DFT results

amorphous indium gallium zinc oxide with an atomic ratio of In:Ga:Zn = 3:1:2, O atom (bonded to 3 In; 3.11 Å from the defect) at interstitial H (charge -1; as a hydroxyl; nearest metals In at 2.6 Å, In at 2.7 Å, In at 3.0 Å, In at 3.0 Å and In at 3.1 Å) by LAK on r2SCAN geometries (remark: such values missed their lab check; a learned potential made the glass; the structure isn't a minimum in HSE06; it may ionize in a larger cell; metals trap two of the electrons, and in HSE06 such forms are almost never as stable as charge +1; includes a lasting rearrangement of the glass) => ¹⁷O quadrupolar coupling constant C_Q -5.40 MHz
CH2C(CH)CH2O + O → CH2C(C)CH2O + OH reaction with all species adsorbed on Ru(10-15) by rev-vdW-DF2 => TS C···H distance (bond cleavage) 1.34 Å, H-O bond length in the transition state (forming bond) 1.30 Å, transition-state imaginary-mode wavenumber with immobile slab atoms, sign dropped 1452 cm⁻¹, Bader charge on the adsorbate in the transition state (net) -1.72 e, ΔE_ZPE‡ for the forward reaction -0.11 eV